monoclinic gallia, arsenic on the oxygen site (As(O)), O site with 3 Ga ligands, mean bond length 1.91 Å, net spin moment 0 μB when the charge is +3 and 1 μB when it is +2, metastable geometry at charge +3; HISS (remark: it has rearranged away from the named sites; one charge is never the lowest (negative U); such values missed their lab check); relaxation energy in charge state +3, from the equilibrium geometry of charge state +2: 2.22 eV; Huang–Rhys factor in charge state +3, starting from the geometry of charge state +2: 44; effective phonon energy at charge +3, +3/+2 configuration coordinate: 48 meV; relaxation energy in charge state +2, from the equilibrium geometry of charge state +3: 2.06 eV; Huang–Rhys factor in charge state +2, starting from the geometry of charge state +3: 66; effective phonon energy at charge +2, +3/+2 configuration coordinate: 28 meV
indium gallium zinc oxide (P2/m), rhenium on the gallium site (Re(Ga)), no cation disorder, net spin moment per supercell 2 μB in charge state +2 and 3 μB in charge state +1; HSE (remark: from an extrapolated curve; such values missed their lab check); relaxation energy in charge state +1, from the equilibrium geometry of charge state +2: 1.37 eV; Huang–Rhys factor in charge state +1, starting from the geometry of charge state +2: 45
alpha-aluminium oxide, ruthenium on the aluminum site (Ru(Al)), total spin moment of 2 μB in the +1 charge state and 1 μB in the 0 charge state; DD-r2SCAN (remark: such values missed their lab check); relaxation energy in charge state +1, from the equilibrium geometry of charge state 0: 1.06 eV; Huang–Rhys factor in charge state +1, starting from the geometry of charge state 0: 12; effective phonon energy at charge +1, +1/0 configuration coordinate: 80 meV; relaxation energy in charge state 0, from the equilibrium geometry of charge state +1: 1.10 eV; Huang–Rhys factor in charge state 0, starting from the geometry of charge state +1: 12; effective phonon energy at charge 0, +1/0 configuration coordinate: 80 meV
monoclinic hafnium dioxide (P2_1/c), magnesium on the hafnium site (Mg(Hf)), total spin moment of 0 μB in the 0 charge state and 1 μB in the -1 charge state; DD-r2SCAN (remark: one charge is never the lowest (negative U); such values missed their lab check); relaxation energy in charge state -1, from the equilibrium geometry of charge state 0: 4.43 eV
beta-trisilicon tetranitride, iridium interstitial (Ir(i)), total spin moment of 2 μB in the +1 charge state and 1 μB in the 0 charge state; DD-r2SCAN (remark: such values missed their lab check); relaxation energy in charge state +1, from the equilibrium geometry of charge state 0: 1.65 eV; Huang–Rhys factor in charge state +1, starting from the geometry of charge state 0: 100; effective phonon energy at charge +1, +1/0 configuration coordinate: 15 meV; relaxation energy in charge state 0, from the equilibrium geometry of charge state +1: 1.14 eV; Huang–Rhys factor in charge state 0, starting from the geometry of charge state +1: 63; effective phonon energy at charge 0, +1/0 configuration coordinate: 15 meV
elemental silicon-I, complex of substitutional arsenic and substitutional carbon (As(Si)–C(Si)), total spin moment of 0 μB in the +1 charge state and 1 μB in the 0 charge state; r²SCAN (remark: the pair isn't bound at some charges; such values missed their lab check); relaxation energy in charge state +1, from the equilibrium geometry of charge state 0: 0.48 eV; Huang–Rhys factor in charge state +1, starting from the geometry of charge state 0: 15; effective phonon energy at charge +1, +1/0 configuration coordinate: 32 meV; effective phonon energy at charge 0, +1/0 configuration coordinate: 20 meV
α-quartz silicon dioxide, rhenium on the silicon site (Re(Si)), μ_tot(q = -1) = 4 μB, μ_tot(q = -2) = 3 μB, q = -2 in a metastable atomic configuration; DD-r2SCAN (remark: the spin is unsure; such values missed their lab check); relaxation energy in charge state -1, from the equilibrium geometry of charge state -2: 2.63 eV; relaxation energy in charge state -2, from the equilibrium geometry of charge state -1: 0.95 eV
4H-carborundum, complex of titanium on the silicon site and the carbon vacancy (Ti(Si)–V(C)), hexagonal C site plus cubic (k) Si site, M(q = +2) = 0 μ_B, M(q = +1) = 1 μ_B; HISS (remark: such values missed their lab check); relaxation energy in charge state +2, from the equilibrium geometry of charge state +1: 0.46 eV; Huang–Rhys factor in charge state +2, starting from the geometry of charge state +1: 9.6; effective phonon energy at charge +2, +2/+1 configuration coordinate: 42 meV; relaxation energy in charge state +1, from the equilibrium geometry of charge state +2: 0.45 eV; Huang–Rhys factor in charge state +1, starting from the geometry of charge state +2: 9.5; effective phonon energy at charge +1, +2/+1 configuration coordinate: 41 meV